formula; system; theory; remark; result
aqueous equilibrium [Cu(C3H2O4)(H2O)2]⁻ ⇌ [Cu(C3H2O4)(OH)]²⁻ + H2O + H⁺; ligand, in any protonation state: malonate; DLPNO-CCSD(T)/CBS//B3LYP-D4 plus ωB97M-V/SMD solvation with no outer waters and a literature proton hydration energy; "the same calculation in ωB97M-V/SMD missed its lab check; the method's mean absolute error on like measurements is 4.4 log units"; pKa at 25 °C 9.3
conversion of adsorbed Co(CH3)Cl and adsorbed hydrogen into adsorbed CoCl and adsorbed CH4 on Al/Co-terminated CoAl(110); -; harmonic transition-state theory on optB88-vdW//rev-vdW-DF2; "the same calculation in rev-vdW-DF2 missed its lab check on barriers; the program warned about an electronic state; the saddle is only one stage's, and another may be higher; DFT didn't follow the whole path"; log10 of the backward rate constant in s⁻¹ (300 °C, per site at unit coverages) 4.2
Li-substituted wurtzite ZnO, 8.33% on cation sites, with 4.17% of O sites vacant to compensate; zero pressure, one Zn44Li4O46 SQS; HSE06; not checked against measurements; "static permittivity perpendicular to c (at fixed strain) 7.74; static permittivity along c (at fixed strain) 8.57"
a-SiO2 (normal density, bond-switching model); reaction Si-O + HF → Si-F + H-O of one molecule with one Si-O bond, for one representative 1.62 Å Si–O bond, attacked Si coordinated by 4 O, leaving O by 2 Si, Si–O–Si angle 157°; r2SCAN+rVV10; "this method missed its lab check on reaction energies; the glass is a bond-switching model"; "free energy of reaction (each gas at 1 bar, 25 °C) 0.61 eV; free energy of reaction (each gas at 1 bar, 400 °C) 1.18 eV; free energy of reaction (each gas at 1 bar, 900 °C) 1.90 eV"